{"formula": "Ga₂Ni₂SrZr", "sg": "Imm2", "case": "at 0.5 GPa", "xc": "r2SCAN", "V/N [Å3/atom]": 18.7}
{"formula": "CV2", "sg": "P-3m1", "xc": "PBEsol", "remark": "without LO-TO splitting", "top zone-centre optical mode [1/cm]": 703}
{"formula": "CGe₃", "sg": "R3m", "case": "at 4 GPa", "xc": "PBE", "DOS at EF [states/eV per atom]": 0.145}
{"formula": "Sr2HfSnO6", "sg": "C2/m", "case": "at 12 GPa", "xc": "PBEsol", "unit-cell parameter a [Å]": 9.705, "unit-cell edge length b [Å]": 5.601, "c lattice constant [Å]": 5.674, "density [g/cc]": 7.536, "mean nearest-neighbour distance [Å]": 2.102, "shortest O–neighbor distance in the first coordination shell [Å]": 2.022}
{"formula": "CaO₆Sc₂Zr", "sg": "I4̄2m", "xc": "PBEsol", "V/N [Å3/atom]": 12.0}
{"formula": "Ti3Mo5N8", "sg": "Pmm2", "case": "+1.5% uniaxial strain along [001]", "xc": "r2SCAN+rVV10", "electronic density of states near the Fermi level (within about 0.4 eV) [states/eV per atom]": 0.311}
{"formula": "FeMnNi₆", "sg": "P4/mmm", "xc": "MACE-MPA-0 (machine-learned potential)", "formation energy from the elements [eV atom⁻¹]": -0.11}
{"formula": "Nb₃Si", "sg": "Pm3̄n", "case": "at the lattice parameters of Mo₃Si", "xc": "PBE", "bulk modulus [GPa]": 293}
{"formula": "TaNb2VO10", "sg": "Pm", "case": "-1% uniaxial strain along [010]", "xc": "r2SCAN", "computed minimum direct band gap [eV]": 2.088}
{"formula": "Ga₆PS₄Sb", "sg": "C2/m", "xc": "PBEsol", "electronic density of states near the Fermi level (within about 0.4 eV) [states/eV per atom]": 0.277}
{"formula": "PtPb3Se3Te", "sg": "P4/mmm", "xc": "r2SCAN", "formation energy from the elements [eV atom⁻¹]": -0.29}
{"formula": "CuIn₂Sn₂", "sg": "C2/c", "case": "(100)-plane biaxial strain: +1%", "xc": "SevenNet-l3i5 (machine-learned potential)", "strain-induced change in total energy [meV/atom]": 0.657, "average in-plane stress (σxx + σyy)/2 (tensile > 0) [GPa]": 0.430}
{"formula": "O₁₁Pb₉Ti", "sg": "P4", "case": "(001)-plane biaxial strain: -0.75%", "xc": "PBE+D3(BJ)", "εzz (z normal to the (001) plane) [%]": 2.020}
{"formula": "ordered Nb₀.₅Ta₀.₅Mo", "sg": "Fm3̄m", "case": "(001)-plane biaxial strain: -2%", "xc": "PBEsol", "electronic density of states near the Fermi level (within about 0.2 eV) [states/eV per atom]": 0.569, "strain-induced change in total energy [meV/atom]": 19.42, "average in-plane stress (σxx + σyy)/2 (tensile > 0) [GPa]": -9.226}
{"formula": "VTaNbC3", "sg": "P3m1", "xc": "MACE-MPA-0 (machine-learned potential)", "Hill-averaged shear modulus GH [GPa]": 189.3, "Young's modulus E in the Hill approximation [GPa]": 473.6, "second-order elastic constant C11 [GPa]": 565.1, "second-order elastic constant C12 [GPa]": 178.9, "second-order elastic constant C13 [GPa]": 215.7, "second-order elastic constant C33 [GPa]": 502.2}
{"formula": "HfO₆Sc₂Sr", "sg": "R32", "xc": "PBEsol", "density [g/cc]": 6.018, "mean nearest-neighbour distance [Å]": 2.036, "unit-cell parameter a [Å]": 5.616, "c lattice constant [Å]": 13.70, "average distance from the Sc site to its 6 nearest neighbors [Å]": 2.089}